Computed values

PET-OMAD-S (machine-learned potential) gives C1 N3 Ti4 (Cmmm) (+0.8% uniaxial strain parallel to [010]) an energy relative to the unstrained cell of 0.970 meV/atom and a uniaxial stress, positive in tension of 4.061 GPa.